Computed values

ScNbO4 (#88); DFT-PBEsol; average electron effective mass: 1.77 m₀
AcCuTeO6 (#149); DFT (r2SCAN); average electron effective mass: 1.50 m₀
Sr3Sc2O5Te (P4/mmm); DFT (LDA); average electron effective mass: 0.45 m₀
Cs2Ac2SeS3 (#6); DFT (r2SCAN) (remark: doubtful); average electron effective mass: 0.55 m₀
Ag2TeI6 (#162); r2SCAN+rVV10 (remark: doubtful); average electron effective mass: 0.52 m₀
K2CaCd2Te4 (C2/m); SOGGA11; average electron effective mass: 0.33 m₀
CsSrTlCl6 (#149); PBEsol+D3(BJ); average electron effective mass: 1.16 m₀
NaRb2TlCl6 (#148); HISS; average electron effective mass: 0.59 m₀
KNaAsH (#156); DFT (r2SCAN); average electron effective mass: 0.25 m₀
Au2HgSiSSe3 (#8); DFT-PBEsol (remark: doubtful: it relaxed to a cell whose proportions differ from the given one's by over 8%); average electron effective mass: 0.38 m₀
Cu2CdGeS2Te2 (#42); hybrid DFT (HSE06); average electron effective mass: 0.13 m₀
Li2MnSnSe4 (#82); DFT (r2SCAN); average electron effective mass: 0.63 m₀
LuSbBr6 (#5); MS-B86bl (remark: doubtful); average electron effective mass: 2.30 m₀
ordered Cd0.2Hg0.8Se (#82); HISS+SOC; average electron effective mass: 0.03 m₀
BaCaW2O8 (I-4); DFT (r2SCAN) (remark: doubtful); average electron effective mass: 2.10 m₀
KBiHf2O6 (P4mm); hybrid DFT (HSE06); average electron effective mass: 1.30 m₀